compound & system & functional & remark & result \\
\hline
bare molybdenum(110) & reaction Ru(tmm)(CO)3 → C7H5O3Ru* + H* (by C-H scission; Ru(tmm)(CO)3 = tricarbonyl(trimethylenemethane)ruthenium) at a full inhibitor layer of pyridine (bound by pyridine → C5H4N* + ½ H2; 4.6 per nm²), less one molecule per cell,, slab cell with a surface area of 1.54 nm² & r2SCAN+rVV10 & the inhibitors move aside, over an unknown barrier & Bader charge on the reacting Mo atom in the transition state 0.49 e; Bader charge on the reacting C atom in the transition state -0.49 e; Bader charge on the reacting H atom in the transition state -0.16 e \\
α-cristobalite SiO$_2$(101) surface with a single-silanol density of 4.9 nm⁻² & reaction O-Mo(NtBu)2(NMe2)* → O-MoH(NtBu)2* + MeN=CH2 (β-hydride elimination; following O-H* + Mo(NtBu)2(NMe2)2 → O-Mo(NtBu)2(NMe2)* + HNMe2; the grafted Mo is bonded to one O of the surface), lateral cell area of 1.63 nm² & r2SCAN+rVV10 & - & Bader charge on the reacting Mo atom in the transition state 2.24 e; Bader charge on the reacting C atom in the transition state 0.71 e; Bader charge on the reacting N atom in the transition state -1.29 e; Bader charge on the reacting H atom in the transition state -0.36 e \\
bare tungsten(110) & reaction MoCl5 → MoCl4* + Cl* at a full inhibitor layer of butylamine (bound by BuNH2 → C4H10N* + ½ H2; 6.1 per nm²), less one molecule per cell,, slab cell with a surface area of 1.48 nm² & r2SCAN+rVV10 & other bonds change too; the inhibitors move aside, over an unknown barrier & Bader charge on the reacting Mo atom in the transition state 0.94 e; Bader charge on the reacting Cl atom in the transition state -0.63 e \\